DFT results

DFT-HSE06 run on La3Ce2NpN6 (C2/m) finished: theoretical band gap = 0.00 eV
r2SCAN+rVV10 run on orthorhombic BaBi₂Se₄ (Cmcm) finished: hole mass (along c) = 0.46 m_e, hole mass (along a) = 0.99 m_e, hole mass (along b) = 1.7 m_e